Computed values

| Compound | Space group | Case | Method | Remark | Result |
|---|---|---|---|---|---|
| As3 La6 P2 Sb1 | Cm, No. 8 | lattice fixed to that of Y$_{6}$P$_{2}$SbAs$_{3}$ | PBEsol | - | theoretical band gap 0.00 eV |
| N2 Pb1 Si1 Ti4 | P2/m, No. 10 | - | HISS | without LO-TO splitting | highest zone-center phonon 655 cm⁻¹ |